DFT results

At the r2SCAN+rVV10 level, the reaction Si-CH3 + CH3OH → Si-OCH3 + CH4 of one molecule with one Si-CH3 bond in hydrogenated a-SiC containing 42 atom % H (Si40C44H60 supercell) (at one 1.89 Å bond picked for a low product, with the attacked Si bonded to 4 C, and the leaving C to 3 H and 1 Si at angles of 104°, 109° and 122° to the bond, with the molecule beside it, before it reacts) (remark: the glass is a bond-switching model) shows a distance from the attacked Si to the leaving C of 1.89 Å, a distance from the attacked Si to the molecule's O of 5.97 Å, a distance from the molecule's O to the transferred H of 0.97 Å and a distance from the leaving C to the transferred H of 5.28 Å.

At the r2SCAN+rVV10 level, the reaction Si-C + HCl → Si-Cl + H-C of one molecule with one Si-C bond in a-SiOCN containing 11 at.% H (Si40O40N18C10H14 cell) (at one 2.03 Å bond picked for a low transition state, with the attacked Si bonded to 1 O, 1 N and 2 C, and the leaving C to 4 Si at angles of 99°, 115° and 116° to the bond, with the molecule beside it, before it reacts) (remark: the glass is a bond-switching model) shows a distance from the attacked Si to the leaving C of 2.02 Å, a distance from the attacked Si to the molecule's Cl of 3.84 Å, a distance from the molecule's Cl to the transferred H of 1.30 Å and a distance from the leaving C to the transferred H of 3.64 Å.